Simulation summary

HSE06 run on Ti3Mo2Zn (101) in P4/mmm, #123, 6.0 Å thick layer finished: calculated band gap E_g = 0.0 eV
HSE06 run on Fe2Hf3Si4 (010) in C2/m, #12, 7.8 Å thick layer finished: calculated band gap E_g = 0.0 eV
HSE06 run on SrMg5In6, slab cut parallel to the (010) plane, thickness ≈ 7 Å, indexed as {110} in the underlying tetragonal cell, Al substituted for the outermost In finished: calculated band gap E_g = 0.0 eV
HSE06 run on LaAuIn (110) in Pnma, #62, 8.1 Å thick layer finished: calculated band gap E_g = 0.0 eV
PBEsol run on Rb4SSe (101) in P4/mmm, #123, 9.0 Å thick layer finished: calculated band gap E_g = 1.8 eV
LDA run on Pd5Te in Cmmm finished: calculated band gap E_g = 0.0 eV [measured: Pd5Te (phase not stated): band gap 0 eV (a metal, no gap)]
HISS+SOC run on In2HfCl2Br4 in C2/m, #12 finished: calculated band gap E_g = 4.0 eV
OFR2 run on Ta4Te3S5 in Pm, #6 finished: calculated band gap E_g = 0.0 eV
PBEsol run on Ga8Al2N4As5P in Pm, #6 finished: calculated band gap E_g = 0.0 eV
HSE06 run on SrCaNH in Imma, #74 finished: calculated band gap E_g = 2.3 eV
r2SCAN run on ScHfPt6 in P4/mmm finished: calculated band gap E_g = 0.0 eV
HSE06 run on AuInBi (11-20) in P6_3mc, #186, 9.0 Å thick layer finished: calculated band gap E_g = 0.0 eV
HSE06 run on KNa4I5 (100) in Immm, #71, 9.2 Å thick layer finished: calculated band gap E_g = 4.2 eV
rMS-RPBEl run on AuAg3 in Cmcm, #63 finished: calculated band gap E_g = 0.0 eV
HSE06 run on Ca2Ag3Au5P4 in Pm, #6 finished: calculated band gap E_g = 0.0 eV
PBEsol run on LaCo2Ga5 (100) in Immm, #71, 4.0 Å thick layer finished: calculated band gap E_g = 0.0 eV
LDA run on RbMo3Se3 (0001) in P6_3/m, #176, 11.2 Å thick layer finished: calculated band gap E_g = 0.0 eV
HSE06 run on W3RuIr2 in P4/mmm, (110) surface, 7.8 Å film finished: calculated band gap E_g = 0.0 eV
PBEsol run on BeCdSe2 (110) in Pmc2_1, #26, 13.5 Å thick layer finished: calculated band gap E_g = 1.8 eV
r2SCAN run on MnGeTe3 in R-3, #148 finished: calculated band gap E_g = 0.0 eV
HSE06 run on Ti2HgBr4 (010) in C2/m, #12, 5.2 Å thick layer finished: calculated band gap E_g = 1.4 eV
HSE12s run on Fe2Co2Ni in R3m, #160 finished: calculated band gap E_g = 0.0 eV
vdW-DF-cx run on Ni3AuZn2 (110) in P4/mmm, #123, 7.9 Å thick layer finished: calculated band gap E_g = 0.0 eV
HSE12 run on TiSiO4 in P-421m, (100) surface, 8.7 Å film finished: calculated band gap E_g = 4.4 eV